gas-phase dissociative ionization e⁻ + BBr3(NCMe) → BBr3 + MeCN⁺ + 2 e⁻, NCMe: acetonitrile; B2GP-PLYP-D3(BJ)//ωB97X-D3(BJ) (remark: not checked against measurements); thermochemical threshold energy at 0 K: 12.54 eV
the gas-phase dissociative ionization e⁻ + SO(OH)2 → SO2(OH) + H⁺ + 2 e⁻, parent molecule: sulfurous acid; CCSD(T)//ωB97X-D3(BJ) (remark: not checked against measurements); thermochemical threshold energy at 0 K: 17.34 eV